Simulation summary

Q: What does r2SCAN+rVV10 give for Sn₄S₅Te₂Se (Pm) (remark: doubtful: it includes the strain energy of another functional's geometry)?
A: The energy of mixing from Sn4S5Se3 and Sn4S5Te3 in the Pm structure is 1.519 meV/atom.